r2SCAN molecular dynamics predicts that the recoil ejection of F from the surface of fluorinated bixbyite In2O3(111), with 3.4 bridging F per nm² (kick along the outward normal to the F atom, which has 2 F-In bonds to the surface and is outermost, 1.78 nm² cell at 0 K) (remark: not checked against measurements; the fragment may still share charge with the slab where its flight was stopped) has an estimated residual outward kinetic energy of F after escape, for a recoil energy of 5.29 eV of 0.16 eV.